Within PBEsol on r²SCAN geometries, Zn on N's site in MoN (Pnma) (remark: not checked against measurements; the perfect host can distort, which makes this less sure) is found to have an E_sol(Zn) vs. bulk Zn and N2 of 5.22 eV.
Within DD-PBE0 on HSE06 geometries, Ca on Ga's site next to a vacancy of O in β-Ga2O3 (C2/m) (charge 0, spin 1/2, on the O site with 3 Ga at a mean 1.91 Å and the Ga site with 6 O at a mean 2.00 Å, about C1 symmetry, nucleus: O with 3 Ga at 1.85 to 1.97 Å, 3.28 Å from the atom with the most spin) (remark: this charge is never the stable one) is found to have a ¹⁷O A_iso of -13.8 MHz, an anisotropic part b of the ¹⁷O hyperfine interaction (A∥ = a_iso + 2b) of -2.06 MHz, a nuclear quadrupole coupling constant of ¹⁷O of 4.78 MHz and a Voronoi spin population of the atom of 0.024 electrons.
Within HSE06 ΔSCF on r²SCAN+rVV10 geometries, a surface In atom (bonded to 3 P, and to I of the adsorbate; 0.2 Å below the adsorbate-free surface's top heavy atom; one of 2 alike) beside reacted SiH2I2 (split into H2ISi (on In and P) and I (on In)) on clean (110)-oriented InP surface (areal coverage of 0.68 per square nanometer) (remark: its lab check passed, but had no case like this; other products may be lower) is found to have an In 3d5/2 core-level shift with respect to the substrate line of 0.13 eV.
thermal ALD of CoSi2 on Co/Si-terminated CoSi2(110) from Co(CH2CHCH2)(CO)3, then SiH3N(CH3)2 (doses: 10 Pa for 2 s then 100 Pa for 10 s, with 5 s purges) was studied in a mean-field microkinetic model on rev-vdW-DF2 (worse than guessing on published processes) (remark: this model missed its lab check; the model has no sink for the precursor's carbon, so any that stays limits growth; no growth of CoSi2, with solid C favoured; that may be false, as this functional puts deposition too far uphill), where its net per-cycle Co growth at 200 °C equals 0.00 atoms/nm², its net per-cycle Si growth at 200 °C equals 0.00 atoms/nm², its net per-cycle Co growth at 300 °C equals 0.00 atoms/nm², its net per-cycle Si growth at 300 °C equals 0.00 atoms/nm², its net per-cycle Co growth at 400 °C equals 0.0083 atoms/nm² and its net per-cycle Si growth at 400 °C equals 0.017 atoms/nm².